Simulation summary

According to r2SCAN, SnSi3 [Cm] (+3% biaxial strain in the (001) plane) (remark: without LO-TO splitting) has a highest Γ-point phonon frequency of 462 cm-1.